1. wurtzite aluminum nitride (space group P6<sub>3</sub>mc), Ni at an interstitial site, q = +1, spin S = 1/2: DFT (PBEsol) (remark: sensitive to a small gap between the defect's levels) Ni–N bond-stretching force constant (2 nearest N neighbours) 9.2 eV/Å², Ni–N stretching force constant for the 3rd nearest N atom 8.8 eV/Å², bond-stretching force constant k between Ni and its nearest Al neighbor 8.0 eV/Å², k<sub>stretch</sub>(Ni–Al) for the 2nd–3rd closest Al atoms to Ni 5.7 eV/Å², Ni–Al stretching force constant for the 4th to 5th nearest Al atoms 6.4 eV/Å², spring constant along the line from nickel to the 6th closest aluminum atom 5.1 eV/Å²